An N atom (bonded to 6 Ti at 2.10 to 2.17 Å; 3.0 Å from the defect's centre; 2.1 Å into the electrode from the electrode's outer plane) at O on N's site (4.3 Å into the electrode from the electrode's outer plane) in a stack of TiN(001)/a-Al₂O₃/TiN(001) stack with 5.2 extra O atoms per nm² was studied in PBEsol ΔSCF on r2SCAN geometries (remark: atoms' shifts narrowly missed their lab check; one small model of the interface; the stack has a lower, rebuilt form), where its core-level N 1s binding-energy shift (relative to the same atom without the defect) equals 0.11 eV, its initial-state part of the N 1s shift (relative to the same atom without the defect) equals 0.08 eV and its final-state (screening) part of the N 1s shift (relative to the same atom without the defect) equals 0.03 eV.

Within r2SCAN meta-GGA, a Pt interstitial (Ptᵢ) in tetragonal hafnium orthosilicate in I4₁/amd, no. 141 (remark: the spin is unsure; a lower state may be missing) is found to have a unpaired electrons (charge +4) of 0.0, a unpaired electrons (charge +3) of 1, a unpaired electrons (charge +2) of 0.0, a unpaired electrons (charge +1) of 1, a unpaired electrons (charge 0) of 0.0 and a unpaired electrons (charge -2) of 0.0.

Within RPBE + harmonic transition-state theory on rescaled r2SCAN geometries and vibrations, S diffusing interstitially in hexagonal tantalum mononitride in P-62m, no. 189 (kick-out configuration with S in place of N at the energy minimum, transport along the fastest axis [001], H₂S/H₂ atmosphere with 1 bar of each gas, hypothetical dilute solution with no compound forming) (remark: not checked against measurements; the small cell strains the interstitial, raising its energy; the small cell strains the saddle, raising its energy; one saddle of the network is mostly a move of host atoms, with an assumed prefactor; a lower path may have been missed) is found to have a log10 of the permeability in atoms/(m s) (100 °C) of -101.5, a log10 of the permeability in atoms/(m s) (400 °C) of -47.8 and a log10 of the permeability in atoms/(m s) (800 °C) of -22.8.

The F-F pair (F_O–F_O) in alpha-quartz germanium oxide in P3₁21, no. 152 (ground-state structure at each charge state q) was studied in HSE06 hybrid DFT (remark: the pair may not be bound; not checked against measurements), where its slope of the formation energy with tensile biaxial strain in the (001) plane (charge -2, Fermi level at the valence band top) equals -58 meV/%, its slope of the formation energy with tensile strain under uniaxial stress along [100] (charge -2, Fermi level at the valence band top, minimum over orientations) equals -30 meV/% and its slope of the formation energy with tensile strain under uniaxial stress along [100] (charge -2, Fermi level at the valence band top, maximum over orientations) equals -17 meV/%.

The reaction O-H* + O-GaMe2* → (O)2GaMe* + CH4 (later ligand exchange; following O-H* + GaMe3 → O-GaMe2* + CH4; the grafted Ga is bonded to one O and one OH of the surface) on OH/H-terminated Si(100)-(2×1) (one of each per dimer, all OH on the same side of the dimer row) (cell area 1.18 nm²) was studied in rev-vdW-DF2//r2SCAN+rVV10 (remark: r2SCAN+rVV10 missed its lab check on barriers), where its activation barrier equals 1.05 eV and its reverse barrier (from the adsorbed products) equals 1.38 eV.

The band of the antisymmetric N-C stretch of CH3 bonded to N (mixed with the rock of CH3 bonded to N; the lower in wavenumber of 2 such; one mode per cell) at the reacting site after the step SiMe3(NMe2) → SiMe3* + NMe2* on clean (110) surface of tungsten (1.1 nm² surface cell) was studied in rev-vdW-DF2 (remark: the product may have lower forms), where its mean length of the stretching bonds equals 1.478 Å.

substitutional Bi on the Ti site in amorphous TiB₂ (avg. over sites) was studied in r2SCAN meta-GGA (remark: not checked against measurements; a learned potential made the glass; other atoms move most in some hops; sites were chosen for an easy hop of the host's atom), where its barrier to hop into a neighbouring Ti vacancy equals 1.56 eV.

Tc on Al's site in wurtzite AlN in P63mc (net spin 1 μB at charge +1 and 0 μB at charge 0) was studied in DD-r2SCAN (remark: from an extrapolated curve; such barriers missed their lab check, and real ones can be far lower), where its classical capture barrier from the configuration-coordinate curves (hole capture at charge 0) equals 2.47 eV.

A Si atom (in SiH3; bonded to 3 H, and to 2 Ti of the surface) of the adsorbed product of the step Si2H6 → SiH3* + SiH3* on clean (100)-oriented TiN surface (adsorbed at an areal density of 0.86/nm²) was studied in RPBE ΔSCF on r2SCAN+rVV10 geometries (remark: its lab check passed, but had no case like this; the product may have lower forms), where its core-level Si 2p3/2 binding energy (from the Fermi level, calibrated to one measured line) equals 99.94 eV.

Within DD-PBE0 on HSE06 geometries, K incorporated on the Zn sublattice in zincite (ZnO) (charge 0, spin 1/2, about Cs symmetry, nucleus: Zn with 4 O at 1.96 to 1.99 Å, 3.34 Å from the atom with the most spin, mean of 2 alike) (remark: the isotropic part lacks core polarization) is found to have an isotropic ⁶⁷Zn hyperfine coupling a of -1.14 MHz and an axial ⁶⁷Zn hyperfine coupling b (A∥ = a + 2b) of 0.08 MHz.

A free-standing 1.13 nm thick (112) film of tetragonal niobium arsenide in I4₁md, no. 109 (10 atomic planes, asymmetric terminations, Nb-terminated upper surface with an ordered array of 3.2 Cl adatoms per nm², 300 K, current parallel to [1-10]) was studied in RPBE on rescaled r2SCAN geometries (remark: not checked against measurements; functionals differ widely on its moments; another spin state competes), where its ballistic conductance per width equals 2.07 G₀/nm, its ballistic conductance per cross-sectional area equals 0.141 ×10¹⁵ S/m², its ratio to the bulk's ballistic conductance per area equals 2.34, its ratio to the bulk's conductivity (at the same constant relaxation time) equals 0.784, its share of the ballistic conductance in the majority spin channel equals 61 % and its ratio to the clean film's ballistic conductance (along the same crystal direction) equals 1.06.

the reaction Si2H6* → 2 SiH3* on Ru/Si-terminated CsCl-type RuSi(110) precovered with 6.2 CO per nm² (0.97 nm² cell) was studied in r2SCAN+rVV10//rev-vdW-DF2 (remark: the same calculation in rev-vdW-DF2 missed its lab check on clean surfaces' barriers; an adsorbate has partly split; an adsorbed state may be short-lived; it may split as it lands), where its activation barrier from the adsorbed reactant equals 0.73 eV.

The reaction Sn(OCH3)* + F* + Si(CH3)3(OCH3)(g) → Sn(OCH3)2* + SiF(CH3)3(g) at a top Sn atom (originally bonded to 5 O and 1 F) on fluorinated rutile SnO₂(110) (9.3 F/nm²) (1.29 nm² supercell) was studied in RPBE//r2SCAN+rVV10 (remark: not checked against measurements; a state may be metastable; its electronic state is in doubt; sensitive to the slab's thickness), where its reaction energy of the ligand's uptake equals 1.59 eV.

Within r2SCAN meta-GGA, a Ga atom (bonded to 4 O; 2.98 Å from the defect) at an O vacancy holding two H (charge +2; as one H on metal and a hydroxyl; the missing O was bonded to 2 Ga and 1 Zn; nearest metals Ga at 1.9 Å, Ga at 1.9 Å, Ga at 3.5 Å, Zn at 3.8 Å and Ga at 3.8 Å) in amorphous Ga-Zn-O with Ga:Zn = 1:1 (remark: not checked against measurements; a learned potential made the glass; includes a lasting rearrangement of the glass; without the cell's charged background, about 0.2 eV higher per unit of positive charge; with the core hole its sign may differ) is found to have an initial-state Ga 1s binding-energy shift (relative to its element's mean in the defect-free film) of 0.09 eV and an initial-state Ga 1s binding-energy shift (relative to the same atom without the defect) of 0.31 eV.

The Ca-vacancy pair (Ca_Y–v_O) in cubic yttrium(III) oxide (charge +1, on the Y site with 6 O at 2.28 Å, atom: Ca with 5 O at 2.22 to 2.34 Å, part of the defect) was studied in HSE06 ΔSCF on r2SCAN geometries (remark: such values missed their lab check, which had only other elements), where its core-level Ca 2p binding-energy shift (relative to Ca on Y's site at charge -1) equals 0.75 eV.

interstitial Si near the interface of HfO2/SiO2 on Si(001) (2.6 Å into the amorphous SiO2 from interface 1, the upper (001) face of Si against SiO2, bonded to 2 O at charge +2, bonded to 1 O + 2 Si at charge -2) was studied in HISS (remark: one site in one model; one charge is only metastable; includes a wider rearrangement of the stack; the defect moves or rebonds away from this site; the same calculation in HSE06 missed its lab check), where its transition level above valence band of Si (+1/0) equals -0.28 eV.

Se-for-anion substituted Pca21 Hf₀.₅Zr₀.₅O₂, 1.56% of the anion sites (stress-free, Hf₁₆Zr₁₆O₆₃Se SQS supercell, one configuration) was studied in r2SCAN+rVV10, where its mean Bader charge of Hf equals 2.72 e, its mean Bader charge of Zr equals 2.68 e, its mean Bader charge of O equals -1.35 e and its mean Bader charge of Se equals -1.03 e.

Within r2SCAN+rVV10//rev-vdW-DF2, the reaction 2 Al(CH3CH(CH2)CH3)3(g) + 1/2 [Cu(iPr-amd)]2(g) → CuAl(s) + Al(CH3CH(CH2)CH3)2(iPr-amd)(g) + 4 CH3C(CH2)CH3(g) + 2 H2(g) (iPr-amd: N,N'-diisopropylacetamidinate) (remark: this method missed its lab check, putting depositions too far uphill) is found to have an electronic reaction energy of 0.39 eV, a reaction free energy with each gas at 1 bar (200 °C) of -3.28 eV, a reaction free energy with each gas at 1 bar (300 °C) of -3.93 eV and a reaction free energy with each gas at 1 bar (400 °C) of -4.58 eV.

Al on Zr's site next to interstitial H in monoclinic ZrO2 in P21/c (charge -1, spin 1/2, about C1 symmetry, nucleus: Zr with 7 O at 2.05 to 2.30 Å, 5.79 Å from the atom with the most spin) was studied in DD-PBE0 on HSE06 geometries (remark: not checked against measurements; this charge is never the stable one), where its quadrupole coupling eQVzz/h of ⁹¹Zr equals -24.8 MHz.

Within transition-state theory with Eckart tunneling on ωB97M-V//ωB97X-D3(BJ), the gas-phase ligand exchange Cu(P(CH3)3)(acac) + SiH2Cl2 → Cu(P(CH3)3)Cl + SiH2ClOC(CH3)(CHC(CH3)(O)) (acac: acetylacetonate) (remark: not checked against measurements; overstated, as the saddle lies below the reactants) is found to have a log10 of the reaction probability per collision (100 °C, high-pressure limit) of -7.9, a log10 of the reaction probability per collision (200 °C, high-pressure limit) of -7.8, a log10 of the reaction probability per collision (300 °C, high-pressure limit) of -7.6 and a log10 of the reaction probability per collision (400 °C, high-pressure limit) of -7.6.

the aqueous species Mn(C₂H₅O₇P₂)(H₂O)₄⁻ (octahedral, sextet, ligand bound by 2 phosphoryl O, protonated at alcohol O and phosphoryl O; ligand, in any protonation state: 1-hydroxyethane-1,1-diphosphonate) was studied in ωB97M-V/SMD//B3LYP-D4 with no outer waters, where its intrinsic atomic orbital charge on Mn equals 1.44 e, its intrinsic atomic orbital charge on the 1-hydroxyethane-1,1-diphosphonate ligand equals -2.55 e, its mean intrinsic atomic orbital charge per water ligand equals 0.03 e, its intrinsic atomic orbital charge on the most positive H equals 0.431 e and its spin population on Mn equals 4.79.

SrTiO₃ (perovskite, 8 f.u. cell, 4 Ca in place of Sr, 4 Zr in place of Ti) (1 SQS cell, unstressed, sp. gr. P1, apc ≤ bpc ≤ cpc, monodomain, 0 K, const. strain) was studied in r2SCAN+rVV10 with PBEsol's Born charges and ε∞ (remark: this method missed its lab check; the perovskite cell's tilts and polarity may come from its cation order; the cell is polar, so this may be a frozen ferroelectric's response; omits the quantum motion that keeps real SrTiO3 non-polar), where its lowest principal static permittivity equals 51.2, its middle principal static permittivity equals 54.4 and its highest principal static permittivity equals 107.

Within PBE0-D3(BJ)/SMD//B3LYP-D4 with 12 explicit outer waters, [Ir(H₂O)₆]³⁺(aq) + C₂H₂N₃⁻(aq) ⇌ [Ir(C₂H₃N₃)(OH)(H₂O)₄]²⁺(aq) + H₂O (ligand, in any protonation state: 1,2,4-triazole) (remark: the same calculation in ωB97M-V/SMD missed its lab check; the method's mean absolute error on like measurements is 3.3 log units) is found to have a log10 of the binding constant at 25 °C of 19.7.

Within transition-state theory with Eckart tunneling on PBE0-D3(BJ)//ωB97X-D3(BJ), the gas-phase ligand exchange TiCpCl3 + AlCl3 → TiCl4 + AlCpCl2 (remark: not checked against measurements) is found to have a log10 of the rate constant in cm³ molecule⁻¹ s⁻¹ (100 °C, high-pressure limit) of -27.0, a log10 of the rate constant in cm³ molecule⁻¹ s⁻¹ (200 °C, high-pressure limit) of -24.7, a log10 of the rate constant in cm³ molecule⁻¹ s⁻¹ (300 °C, high-pressure limit) of -23.2 and a log10 of the rate constant in cm³ molecule⁻¹ s⁻¹ (400 °C, high-pressure limit) of -22.1.

amorphous aluminum tin zinc oxide (Al:Sn:Zn = 1:2:4 in atomic ratio) with interstitial hydrogen was studied in DD-PBE0 (remark: a learned potential made the glass; not checked against measurements), where its standard deviation over sites of the lowest single-hop barrier (charge +1, the proton moves to another O) equals 0.25 eV.

Si on Ga's site next to Si on Ga's site in zinc-blende GaP in F-43m (charge +1, spin 1/2, about C2v symmetry, nucleus: Ga with 4 P at 2.35 to 2.39 Å, 3.78 Å from the atom with the most spin, mean of 4 alike) was studied in PBEsol on HSE06 geometries, where its net spin on the atom (in its Voronoi cell) equals 0.004 electrons.

Within r2SCAN meta-GGA, the Y-Y pair (Y_Hf–Y_Zr) in HZO in Pc, no. 7 (polar orthorhombic phase, Hf and Zr in alternate (001) planes, charge 0, atom: O with 1 Hf at 2.01 Å, 1 Zr at 2.19 Å and 2 Y at 2.19 to 2.29 Å, 2.2 Å from the defect) is found to have a Bader charge of O (ground state) of -1.34 e and a change in the Bader charge of O (from the perfect crystal) of 0.00 e.

Within r2SCAN meta-GGA, an In atom (with a share of the trapped electrons; neighbours O at 2.14, 2.26, 2.31 and 2.35 Å; nearest metal In at 3.37 Å; 4.13 Å from the defect) at interstitial H (charge -1; as a hydroxyl; nearest metals Zn at 2.3 Å, In at 2.6 Å, In at 2.6 Å, Zn at 2.9 Å and In at 3.0 Å) in amorphous In-Ga-Zn-O (In:Ga:Zn = 4:1:1) (remark: not checked against measurements; a learned potential made the glass; it may ionize in a larger cell; metals trap two of the electrons, and in HSE06 such forms are almost never as stable as charge +1; without the cell's charged background, about 0.2 eV higher per unit of positive charge; with the core hole its sign may differ) is found to have an initial-state In 1s binding-energy shift (relative to its element's mean in the defect-free film) of 0.10 eV and an initial-state In 1s binding-energy shift (relative to the same atom without the defect) of -0.10 eV.

oxygen interstitial near the heterointerface of an amorphous HfO₂ film on amorphous In₃GaZn₂O₈ (depth 1.0 Å in a-HfO₂ from interface 1, q = +2: 2 Hf, 1 O and 1 Zn neighbours, q = -2: 1 Hf, 1 In and 1 Zn neighbours) was studied in HSE06 hybrid DFT (remark: one site in one model; this method missed its lab check; includes rebonding), where its vertical level above valence band of amorphous In3GaZn2O8 (charge +1 to 0) equals 2.71 eV, its relaxation energy after the vertical transition (charge +1 to 0) equals 1.61 eV, its vertical level above valence band of amorphous In3GaZn2O8 (charge 0 to +1) equals -0.34 eV, its relaxation energy after the vertical transition (charge 0 to +1) equals 1.45 eV and its mass-weighted displacement ΔQ between the charge states (+1/0) equals 7.1 amu^½ Å.

Within HSE06 on r2SCAN+rVV10 geometries, Ga-Y co-doped wurtzite AlN with 16.7% Ga and 16.7% Y on the cation sites (no applied stress, one quasirandom Al₃₂Ga₈Y₈N₄₈ supercell, single-domain homogeneous reversal by way of the h-BN-type structure) (remark: not checked against measurements) is found to have a switching barrier of 257.0 meV per formula unit.

Within r2SCAN+rVV10//rev-vdW-DF2, Al(C₂H₅)₃ on Al/Ni-terminated NiAl(110) + 1.2 iPr-amd/nm² precoverage (1.64 nm² cell, iPr-amd: N,N'-diisopropylacetamidinate) (remark: the same calculation in rev-vdW-DF2 missed its lab check on clean surfaces; the layer rearranges into a higher form than its reference, and a lower one may exist) is found to have an adsorption energy (negative if bound) of -0.90 eV.

Within rev-vdW-DF2, the band of the bend of OH bonded to two Hf (mixed with the antisymmetric Hf-O stretch of O bonded to two Hf; the 2nd highest in wavenumber of 4 such; 2 modes per cell) at the reacting site after the step O-H* + HfCl4 → O-HfCl3* + HCl on a-HfO₂ terminated by OH at an areal density of 6.7 nm⁻² (1.2 nm² surface cell) (remark: not checked against measurements; one small patch, and a learned potential made the glass; the product may have lower forms) is found to have an infrared intensity (per cell, field normal to the surface) of 46 km/mol.